Y$_{3}$C in R-3c; vdW-DF-cx; V/N 24 Å^3/atom
TiTaWMo in Pmmm; r2SCAN; DOS within ~0.2 eV of E$_{F}$ 1.237 states/eV per atom; average Fermi velocity 4.814 10⁵ m/s; direction-averaged ω$_{p}$ 7.868 eV; direction-averaged ρλ 4.759 10⁻¹⁶ Ω m²
MoRh in P2$_{1}$/m, on the lattice of TaRh; optB86b-vdW; calculated band-gap energy 0.0 eV; vs measured: unstrained MoRh (phase not stated): band gap 0 eV (a metal, no gap)
rocksalt PbSe, +3% shear strain between [110] and [001]; M11; calculated minimum direct energy gap 4.806 eV; vs measured: unstrained PbSe (rocksalt, Fm-3m): smallest direct gap 0.29 eV (300 K)
LiMgTeI in R3m; PBEsol+D3(BJ); V/N 31 Å^3/atom
ZrZnAg$_{2}$ in I-4m2; r2SCAN+SOC; V/N 17 Å^3/atom
Li$_{3}$ClI$_{2}$ in Imm2, +1.5% biaxial strain in the (001) plane, other dimensions held; HSE06; calculated band-gap energy 5.1 eV
V2Al in Cmcm, at 9 GPa; HSE06; calculated band-gap energy 0.0 eV